{"formula": "reaction Al(N(CH3)2)(hfac)* → Al(N(CH3)2)* + hfac* on Al/Cu-terminated θ-CuAl2(101)", "case": "hfac: hexafluoroacetylacetonate", "xc": "optB88-vdW//rev-vdW-DF2", "remark": "this method puts whole depositions too far uphill; the surface itself rearranges", "reaction energy for separately adsorbed reactants and products [eV]": 1.18}
{"formula": "SiHCl3(ads) → SiHCl2(ads) + Cl(ads) on Si-terminated NiSi2(111), CH2CHCH2-precovered at 5.2 nm⁻²", "case": "1.15 nm² cell", "xc": "r2SCAN+rVV10//rev-vdW-DF2", "remark": "not checked against measurements; the surface itself rearranges; the layer has a lower arrangement that the search missed; the search may have missed a lower arrangement of the layer", "reaction energy for separately adsorbed reactants and products [eV]": 0.04}
{"formula": "reaction Ir(MeCp)(cod)* → Ir(MeCp)* + cod* on Ir(100)", "case": "cod: 1,5-cyclooctadiene", "xc": "RPBE//rev-vdW-DF2", "remark": "this method puts whole depositions too far uphill", "reaction energy for separately adsorbed reactants and products [eV]": -2.76}
{"formula": "glassy HfO2", "case": "reaction Hf-O + H2S → Hf-SH + H-O of one molecule with one Hf-O bond, at one 2.01 Å bond picked as typical, with the attacked Hf bonded to 5 O, and the leaving O to 3 Hf at angles of 104° and 137° to the bond", "xc": "r2SCAN on r2SCAN+rVV10 geometries", "remark": "the same calculation in r2SCAN+rVV10 missed its lab check on reaction energies; a learned potential made the glass; other bonds change too; the search is unsure in glasses with a metal; the attacked bond doesn't fully break", "overall reaction energy from the free gas molecule and guest-free glass to the product (negative if downhill) [eV]": 2.85}
{"formula": "Ge(111) capped by a monolayer of H, one on each topmost Ge", "case": "etch step (*Ge)GeBr3 + H(g) → *Ge• + GeHBr3(g) (H• breaking the last Ge-Ge back bond), 1.25 nm² cell", "xc": "r2SCAN+rVV10", "remark": "not checked against measurements", "reaction energy from the separated reactants to the separated products [eV]": -0.59, "energy change from the separated reactants to the products as adsorbed, desorption not included [eV]": -0.98, "desorption energy (E_des) of the gas-phase product [eV]": 0.39}
{"formula": "5-coordinate surface site on α-AlF3(01-12)", "case": "ligand transfer F* + SOCl2 → Cl* + SOFCl, which hands Cl to a top Al atom (originally bonded to 5 F), 1.92 nm² cell", "xc": "r2SCAN+rVV10", "remark": "not checked against measurements; the ligand ends on another atom", "reaction energy from the separated reactants to the separated products [eV]": 0.30, "desorption energy (E_des) of the gas-phase product [eV]": 0.38}
{"formula": "decomposition of AlH(CH3)2* to Al(CH3)2* + H* over Al/Ir-terminated IrAl(110) in the presence of preadsorbed atomic chlorine (7.8 atoms/nm²)", "case": "1.02 nm² cell", "xc": "r2SCAN+rVV10//rev-vdW-DF2", "remark": "this method puts whole depositions too far uphill; an adsorbed state may be short-lived; it may split as it lands", "reaction energy for separately adsorbed reactants and products [eV]": -0.82}
{"formula": "standard-density a-SiO2 network prepared by the bond-switch technique", "case": "reaction Si-O + H2 → Si-H + H-O of one molecule with one Si-O bond, at one 1.62 Å bond picked as typical, with the attacked Si bonded to 4 O, and the leaving O to 2 Si at an angle of 127° to the bond", "xc": "r2SCAN+rVV10", "remark": "this method missed its lab check on reaction energies; the glass is a bond-switching model", "overall reaction energy from the free gas molecule and guest-free glass to the product (negative if downhill) [eV]": 1.71}